Simulation summary

We ran r²SCAN on K2PbBr6 in I4/m and found that its absorption edge at α = 10 μm⁻¹ is 1.566 eV, its reflectance (589 nm) is 14.98 %, its real refractive index (589 nm) is 1.693, its extinction coefficient κ (λ = 589 nm) is 0.844, its real refractive index (193 nm) is 2.406 and its extinction coefficient κ (λ = 193 nm) is 0.878.